Computed values

Ni9In2Sb (P4/mmm), neutral In vacancy, 48-atom cell, from the pure elements | PBEsol | defect formation enthalpy ΔHf: 3.1 eV
tetragonal GaZnNb(001) surface (No. 129), t_film = 13.6 Å | HSE06 (remark: doubtful) | work function: 4.3 eV
tetragonal In2Au2La (No. 139) | PBEsol | volume per atom: 23 A^3/atom
tetragonal Co4Cr(001) surface (No. 87), t_film = 5.2 Å | r2SCAN (remark: doubtful: the cells may be in different spin or electronic states, so their differences needn't come from the stated change) | total magnetic moment per atom: 2.2 μB/atom
orthorhombic Ba2SeTe(100) surface (No. 59), t_film = 11.9 Å | BLYP | electron affinity: 2.2 eV
orthorhombic HgCdS2(010) surface (No. 26), t_film = 14.3 Å | WC (remark: doubtful: it includes the strain energy of another functional's geometry) | surface formation energy: 0.2 J/m^2
monoclinic In6Pd5 (No. 12), Au(Pd) (site 3 of 3), substitution level 1/15 | HISS | N(E) within ~0.4 eV of EF: 0.248 states/eV per atom
orthorhombic Na4ZnMgSi2Se8 (No. 38) | r2SCAN | E_form: -1.0 eV/atom
tetragonal In2Pd4Ca(100) surface (No. 136), t_film = 3.9 Å | r2SCAN (remark: doubtful) | N(E) within ~0.2 eV of EF: 0.415 states/eV per atom
tetragonal GaIn3Cu2 (No. 115), Ag(In) (site 2 of 3), substitution level 1/12 | HSE06 (remark: doubtful) | ΔE_sub: 0.2 eV
monoclinic Ge3BiGaTe6 (No. 8), neutral V(Te) (site 2 of 6), 33 atoms per supercell, pure elements as reference | r2SCAN (remark: doubtful: it includes the strain energy of another functional's geometry) | defect formation enthalpy ΔHf: 1.0 eV
rhombohedral MoVTi6C4 (No. 160) | PBEsol | N(E) within ~0.4 eV of EF: 0.749 states/eV per atom
TiNbGa6 (P4/mmm), Si substituting for Ga (next to 8 Ga and 4 Nb), 1 in 24 | HISS | N(E) within ~0.4 eV of EF: 0.173 states/eV per atom
Rb2LiAlH6 (Fm-3m), (110) surface, 5.6 Å film | r²SCAN+D4+SOC (remark: doubtful: it includes the strain energy of another functional's geometry) | surface formation energy: 0.4 J/m^2
trigonal Pb6Se5Te (No. 164), Bi(Pb) (site 1 of 3), substitution level 1/18 | HSE06 (remark: doubtful: it includes the strain energy of another functional's geometry) | ΔE_sub: 1.2 eV
monoclinic InMgCsAs2 (No. 12), neutral V(As) (5-fold site), 30 atoms per supercell, pure elements as reference | r2SCAN | defect formation enthalpy ΔHf: 2.9 eV
Rb3TaSe2Po2 (Fmm2), (110) surface, 12.7 Å film | HSE06 | ionization potential (IP): 5.2 eV
tetragonal Ir3Mn (No. 139), neutral N(i), 32-atom simulation cell | r²SCAN+rVV10 | N(E) within ~0.4 eV of EF: 0.821 states/eV per atom | degree of spin polarisation around EF: -1.42 % | net μ_spin per cell: 0.904 μ_B | maximum local spin moment: 3.479 μ_B
orthorhombic MnYGe (No. 62), neutral V(Ge), 24 atoms per supercell, pure elements as reference | PBEsol | defect formation enthalpy ΔHf: 3.7 eV
hexagonal Mg3Ni2Sr (No. 191) | r²SCAN-L | N(E) within ~0.4 eV of EF: 0.561 states/eV per atom
rhombohedral Pt4B(0001) surface (No. 166), t_film = 21.0 Å | HSE06 | work function: 5.6 eV
monoclinic AuLaO3(100) surface (No. 11), t_film = 7.6 Å | r²SCAN+rVV10 | surface formation energy: 0.8 J/m^2
orthorhombic Cu2Te (No. 63), sheet, 1-layer-thick film | HSE06+D3(BJ) (remark: doubtful) | work function: 4.4 eV
monoclinic InPt2SrSb(010) surface (No. 11), t_film = 4.5 Å | HISS+SOC | calculated energy gap: 0.0 eV